Calculated properties

rVV10 gives Ta substituting for Mo (site 3 of 4) in Mo4Se3Te5 (Pm) (1 in 8) an electronic density of states near the Fermi level (within about 0.4 eV) of 0.405 states/eV per atom. GGA-PBEsol predicts that a neutral Al vacancy defect (site 2 of 4) in TiTaAl$_4$ (Amm2) (36-atom cell) has an electronic density of states near the Fermi level (within about 0.4 eV) of 0.445 states/eV per atom. WC predicts that C14 ZrMn2 (P63/mmc) has an electronic density of states near the Fermi level (within about 0.4 eV) of 1.237 states/eV per atom, a spin polarisation in the vicinity of the Fermi level of 15.31 % and a maximum site-projected spin moment of 0.972 μB. GGA-PBE predicts that Ni₄CuAgTe₈ (F4̄3m) has an electronic density of states near the Fermi level (within about 0.4 eV) of 0.621 states/eV per atom. PBE+D3(BJ) predicts that neutral antisite S on the Ta sublattice in MoTaS$_2$Se$_2$ (P3m1) (24-atom cell) has an electronic density of states near the Fermi level (within about 0.4 eV) of 0.155 states/eV per atom. GGA-PBEsol gives C at the As position (site 8 of 8) in Sc$_3$B$_5$As$_8$ (Pm) (1 in 16) an electronic density of states near the Fermi level (within about 0.4 eV) of 0.320 states/eV per atom. GGA-PBE predicts that SnSi$_5$C$_4$Ge$_2$ (P3m1) has an electronic density of states near the Fermi level (within about 0.4 eV) of 0.152 states/eV per atom. optB88-vdW gives ZrMoN$_2$ (P3m1) an electronic density of states near the Fermi level (within about 0.4 eV) of 0.522 states/eV per atom. GGA-PBEsol gives Au$_3$Mg$_2$Zn (P$\bar{3}$m1) an electronic density of states near the Fermi level (within about 0.4 eV) of 0.259 states/eV per atom, a frequency of the highest optical mode at Γ in the computed cell of 263.5 cm^-1, a ħω_p (directional average) of 8.303 eV, a basal-plane Drude plasma energy ħω_p of 8.272 eV, an intraband plasma energy for polarisation parallel to the c axis of 8.363 eV and a direction-averaged ρλ of 9.376 10⁻¹⁶ Ω m². r²SCAN+D3(BJ) gives a neutral N interstitial in SrAuSi3 (I4mm) (under +0.75% of biaxial strain in the (001) plane (on the ordered crystal's own axes), 25-atom cell) an electronic density of states near the Fermi level (within about 0.4 eV) of 0.256 states/eV per atom. GGA-PBEsol gives TiCoSi (P31m) an electronic density of states near the Fermi level (within about 0.4 eV) of 0.710 states/eV per atom. revPBE predicts that Li$_2$CdPd (Fm$\bar{3}$m) has an electronic density of states near the Fermi level (within about 0.4 eV) of 0.317 states/eV per atom.